Calculated properties

Compound & Symmetry & Case & Functional & Remark & Result \\
\hline
Au1 La1 & Cmcm, #63 & at the lattice parameters of LaNi & HISS+SOC & - & electronic density of states near the Fermi level (within about 0.2 eV) 0.447 states/eV per atom; mean Fermi velocity ⟨vF⟩ 5.774 10⁵ m/s \\
Au2 Cr1 O2 & P-3m1, #164 & (0001) plane strained biaxially by -0.5% & DFT (r2SCAN) & doubtful & electronic density of states near the Fermi level (within about 0.2 eV) 0.367 states/eV per atom \\
Al1 Mg2 Pd1 & P6_3/mmc, #194 & - & optB88-vdW & - & electronic density of states near the Fermi level (within about 0.2 eV) 0.322 states/eV per atom \\
Co4 Sc1 Ti1 & F-43m, #216 & - & MS1 & - & electronic density of states near the Fermi level (within about 0.2 eV) 1.034 states/eV per atom \\